* Ga3Al (Cmmm), (010) surface plane, terminated by half a plane of GaAl, with 2 Ga beneath: r2SCAN tensile surface stress averaged over directions 1.6 N/m
* moganite (silicon dioxide) (C2/c), substitutional F impurity at the O site, 8f (0.11, 0.16, 0.93): r2SCAN with HSE06 band edges (remark: further charges may be stable) zero phonon line (hole capture at charge -1) 5.18 eV, relaxation energy (hole capture at charge -1) 3.01 eV, mean phonon energy (hole capture at charge -1) 54 meV, classical barrier to nonradiative capture (hole capture at charge -1) 0.39 eV, emission peak if radiative (hole capture at charge -1) 2.17 eV, emission width at 300 K (hole capture at charge -1) 1.08 eV
* NaH3Se2O6 (sodium trihydrogen selenite) (P2_1/c), (011) surface plane, H-terminated, with Se, O, O and H beneath: r2SCAN filled surface states above valence top 0.23 eV, tensile surface stress averaged over directions 0.1 N/m
* CuC2NH2Br (P-1), (1-10) surface plane, H-terminated, with H beneath: r2SCAN+rVV10 outer atoms move out from slab middle (H) -0.36 Å
* MnCo3Ga4 (P4/mmm), (001) surface plane, terminated by half a plane of Mn, with Ga beneath: r2SCAN outer atoms move out from slab middle (Mn) -0.06 Å
* 2H-molybdenum(IV) sulfide, vacancy-W pair (V_{S}–W_{Mo}): HSE06 binding energy (positive if they attract) (Fermi level at the valence band's top) -0.03 eV, binding energy (positive if they attract) (Fermi level at mid-gap) -0.03 eV, binding energy (positive if they attract) (Fermi level at the conduction band's bottom) -0.09 eV, binding energy (positive if they attract) (between neutral defects) -0.03 eV
* Sb2O5 (diantimony pentoxide) (C2/c), (100) surface plane, O-terminated, with Sb beneath, from the bulk band edges: r2SCAN electron affinity 6.70 eV
* CuAlTeS (I2_12_12_1), (011) surface plane, S-terminated, with Al beneath, from the bulk band edges: HSE06 ionization energy 6.06 eV